Computed values

| compound | case | method | remark | EB(O 1s) (adsorbate-free surface E_vac = 0, calibrated to one experimental line) [eV] | O 1s binding energy shift relative to the substrate peak [eV] | O 1s CLS in the initial-state approximation, relative to the substrate peak [eV] | final-state (screening) contribution to the O 1s binding energy shift from the substrate line [eV] |
|---|---|---|---|---|---|---|---|
| amorphous SiO2 with 4.1 F per nm² | surface O atom (bonded to Si, and to C of the adsorbate; 2.1 Å below the adsorbate-free surface's top heavy atom) beside reacted butanal (inserted into a surface Si-O bond), coverage 0.69 per nm² | r2SCAN ΔSCF on r2SCAN+rVV10 geometries | its lab check passed, but had no case like this; one small patch, and a learned potential made the glass; the surface is metastable, as it has a lower form; other products may be lower | 538.39 | -0.41 | -0.19 | -0.22 |